Calculated properties

According to LAK on r2SCAN geometries, a Zn atom (neighbours O at 1.85, 1.87 and 2.24 Å; nearest metal Zn at 2.67 Å; 2.44 Å from the defect) at an O vacancy (charge +1; the missing O was bonded to 2 In and 2 Zn; nearest metals In at 2.0 Å, Zn at 2.4 Å, In at 2.5 Å, Zn at 2.7 Å and Zn at 2.8 Å) in indium zinc oxide (amorphous, 1 In per 3 Zn) (remark: a learned potential made the glass; it may ionize in a larger cell; this form is never the stable one in HSE06) has a site-projected s spin magnetisation (PAW sphere) of 0.009 electrons, a l = 1 projected spin population in the atom's PAW augmentation sphere of 0.020 electrons and a net spin of d character in the atom's projector augmented-wave sphere of 0.019 electrons.

According to LAK on r2SCAN geometries, an In atom (neighbours O at 2.11, 2.12, 2.14, 2.17 and 2.18 Å; nearest metal Zn at 3.02 Å; 3.35 Å from the defect) at interstitial H (charge 0; as H on metal; nearest metals Zn at 1.7 Å, Zn at 2.3 Å, Zn at 2.9 Å, Ga at 3.1 Å and In at 3.4 Å) in amorphous InGaZnO4 of low density (5.24 g/cm³) (remark: a learned potential made the glass; this form is never the stable one in HSE06) has a site-projected s spin magnetisation (PAW sphere) of -0.001 electrons, a l = 1 projected spin population in the atom's PAW augmentation sphere of -0.002 electrons and a net spin of d character in the atom's projector augmented-wave sphere of 0.000 electrons.